{"compound": "Pt12Co2Ni", "space_group": "No. 87", "method": "r²SCAN", "net magnetic moment [μB/atom]": 0.66}
{"compound": "TiCu3S4", "space_group": "No. 215", "system": "neutral point defect Cu_i, 32-atom cell, from the pure elements", "method": "HSE", "remark": "doubtful: it includes the strain energy of another functional's geometry", "formation energy [eV]": -1.12}
{"compound": "InGa7Te2Se6", "space_group": "No. 1", "system": "point defect Sb_Te (next to 1 Ga and 2 In), 1 in 4", "method": "r²SCAN+D3(BJ)", "remark": "doubtful: it includes the strain energy of another functional's geometry", "substitution energy [eV]": 1.24}
{"compound": "Ga3NP2", "space_group": "No. 44", "system": "(010) slab, 16.4 Å film", "method": "r²SCAN", "electron affinity [eV]": 4.78}
{"compound": "Ag2HgGeS3Te", "space_group": "No. 8", "system": "(010) slab, 4.0 Å film", "method": "GGA-PBEsol", "surface energy [J/m2]": 0.39}
{"compound": "Mg2In5Bi", "space_group": "No. 55", "method": "GGA-PBEsol", "formation energy [eV/atom]": -0.05}
{"compound": "YTaGe", "space_group": "No. 129", "system": "(100) slab, 8.0 Å film", "method": "GGA-PBEsol", "density of states within about 0.2 eV of the Fermi level [states/eV per atom]": 0.907}
{"compound": "Ge2BiSb3Te8", "space_group": "Cm", "method": "DFT-LDA", "remark": "doubtful: it includes the strain energy of another functional's geometry", "formation energy [eV/atom]": -0.11}
{"compound": "Sr2Zr2Sb2OF2", "space_group": "No. 139", "method": "BLYP", "calculated band gap [eV]": 0.00}
{"compound": "Y6Pd4MgGa", "space_group": "No. 139", "method": "LAK", "density of states within about 0.4 eV of the Fermi level [states/eV per atom]": 0.604}
{"compound": "CoPdZn6", "space_group": "P4/mmm", "method": "PBEsol+DMFT", "largest lasting moment of a d shell in the paramagnet [μB]": 0.297, "largest instantaneous moment of a d shell [μB]": 1.309}
{"compound": "NiGe2", "space_group": "Fm-3m", "system": "neutral Ge-on-Ni antisite, 24-atom cell", "method": "LAK", "density of states within about 0.4 eV of the Fermi level [states/eV per atom]": 0.337}
{"compound": "Ca4Mg3H14", "space_group": "No. 157", "system": "neutral point defect V_Ca (site 2 of 2), 63-atom cell, from the pure elements", "method": "GGA-PBEsol", "formation energy [eV]": 6.41}
{"compound": "YPd2Al", "space_group": "No. 194", "system": "neutral point defect Al_Y, 32-atom cell, from the pure elements", "method": "AM05", "remark": "doubtful: it includes the strain energy of another functional's geometry", "formation energy [eV]": 1.51}
{"compound": "LaYBC2", "space_group": "I4mm", "system": "neutral La-on-Y antisite, 25-atom cell", "method": "r²SCAN+SOC", "density of states within about 0.4 eV of the Fermi level [states/eV per atom]": 0.261}
{"compound": "IrSbP", "space_group": "No. 14", "method": "GGA-PBEsol", "shear modulus (Hill average) [GPa]": 103.9, "Young's modulus (Hill average) [GPa]": 258.6, "Poisson's ratio (Hill average)": 0.245, "longitudinal speed of sound in a polycrystal [km/s]": 5.441, "transverse speed of sound in a polycrystal [km/s]": 3.164}